Simulation summary

transition-state theory on r2SCAN+rVV10 run on Ge(100)-(2×1) with mixed SH/H termination, one SH and one H on every dimer, all SH on a common side of the row, etch step (*Ge)2(*GeH)Ge(SH) + HCl(g) → (*Ge)2GeCl(SH) + *GeH2 (HCl breaking the Ge-Ge dimer bond), at the site Ge, initially S at 2.26 Å and Ge at 2.45, 2.46, 2.50 Å, surface cell of 1.28 nm² (remark: this method missed its lab check on barriers; a lower path may exist) finished: common logarithm of the reaction frequency per free site in s⁻¹ at 25 °C, gas supplied at 1 Torr = -14.1, common logarithm of the reaction frequency per free site in s⁻¹ at 250 °C, gas supplied at 1 Torr = -6.8, common logarithm of the reaction frequency per free site in s⁻¹ at 600 °C, gas supplied at 1 Torr = -2.8, log10 of the first-order rate constant in s⁻¹ for reaction of the adsorbed reactant at 25 °C = -9.1, log10 of the first-order rate constant in s⁻¹ for reaction of the adsorbed reactant at 250 °C = 0.3, log10 of the first-order rate constant in s⁻¹ for reaction of the adsorbed reactant at 600 °C = 5.3
transition-state theory on rev-vdW-DF2//r2SCAN+rVV10 run on α-cristobalite SiO2(101) with 4.9 single silanols per nm², reaction O-Ge(OEt)3* + H2O → O-Ge(OH)(OEt)2* + EtOH (co-reactant's ligand exchange; following O-H* + Ge(OEt)4 → O-Ge(OEt)3* + EtOH; the grafted Ge is bonded to one O of the surface), 1.63 nm² cell (remark: r2SCAN+rVV10 missed its lab check on barriers; a higher saddle may lie on the way; the products lie above the transition state) finished: log10 of the number of barrier crossings per second per free site from the gas at 1 Torr and 100 °C = -0.8, log10 of the number of barrier crossings per second per free site from the gas at 1 Torr and 200 °C = -0.5, log10 of the number of barrier crossings per second per free site from the gas at 1 Torr and 300 °C = -0.3, log10 of the number of barrier crossings per second per free site from the gas at 1 Torr and 400 °C = -0.2, log10 of the first-order rate constant in s⁻¹ for barrier crossing from the adsorbed state at 100 °C = 1.6, log10 of the first-order rate constant in s⁻¹ for barrier crossing from the adsorbed state at 200 °C = 3.7